According to WC, the (100) surface plane of orthorhombic SiGe in Pnnm (H-terminated 11.1 Å slab) has an electron affinity of 3.67 eV. At the GGA-PBEsol level, the (11-20) surface of KIrS2 in R3m (9.2 Å film) shows an electron affinity of 3.15 eV. According to HISS, the (100) surface plane of orthorhombic In4PAs3 in Pmn21 (4.3 Å slab) has an electron affinity of 3.40 eV. According to HISS, the (100) surface plane of tetragonal K2CdGeO4 in I-4 (5.9 Å slab) has an electron affinity of 1.51 eV. At the HSE06+D3 level, a 2D slab of monoclinic ScSb5Se3Te6 in Cm (1 monolayer) (remark: doubtful) shows an electron affinity of 4.21 eV. At the r²SCAN level, the (100) surface plane of orthorhombic Mg2Zn3S5 in Imm2 (3.9 Å slab) shows an electron affinity of 2.92 eV. According to vdW-DF-cx, the (110) surface plane of monoclinic In2V2O7 in C2/m (10.3 Å slab) has an electron affinity of 4.95 eV. According to GGA-PBEsol, the (100) surface plane of tetragonal InGaAs2 in P-4m2 (18.7 Å slab) has an electron affinity of 4.36 eV.